Computed values

At the PET-OMat-S (machine-learned potential) level, Al3Co (space group Pm-3m) shows an atomic volume of 13.6 Å³/atom.

According to DFT (PBE), ScAuGe (100) (space group P4/nmm) (11.9 Å film) has a near-Fermi-level density of states (DOS, window half-width ≈ 0.2 eV) of 0.535 states/eV per atom.

According to HSE06@PBE, a free-standing 2D crystal of monoclinic indium monoselenide (2 layers) has an ionization energy of 5.83 eV.

At the MACE-MPA-0 (machine-learned potential) level, CuNbO3 (11-20) (space group R-3c) (5.1 Å film) shows a surface energy σ of 0.44 J m-2.

At the DFT (PBE) level, ordered AlP0.5As0.5 (11-20) (space group R3m) (7.9 Å film) shows an ionization energy of 5.68 eV.

According to EAM (force field), NiFe (001) (space group P2/m) (22.6 Å film) has a surface energy σ of 1.33 J m-2.

At the SevenNet-l3i5+D3(BJ) (machine-learned potential) level, In5GaSb5As (space group Cm) shows a formation energy from the elements of -0.06 eV per atom.

At the DFT (PBE) level, LiSc2Ga2 (100) (space group P4/mbm) (13.7 Å film) shows a near-Fermi-level density of states (DOS, window half-width ≈ 0.2 eV) of 1.001 states/eV per atom.

According to DFT (PBE), ordered Si0.5Ge0.5O2 (space group C2221) (remark: doubtful: it includes the strain energy of another functional's geometry) has an E_mix (ref. SiO2 and GeO2, both P41212) of 15.53 meV/atom.

At the DFT (PBEsol) level, ordered SrHf0.5Ti0.5O3 (space group I4/m) (remark: without LO-TO splitting) shows a highest-frequency Γ mode without LO–TO splitting of 823 cm⁻¹.

According to DFT (r2SCAN), CoNiGe2 (space group Pmc21) (under +2% of biaxial strain in the (100) plane (on the ordered crystal's own axes)) has a near-Fermi-level density of states (DOS, window half-width ≈ 0.4 eV) of 0.399 states/eV per atom.

At the SevenNet-0 (machine-learned potential) level, Al3P2As (space group Imm2) shows a lowest zone-center optical phonon frequency (negative if imaginary) of 115.7 cm⁻¹.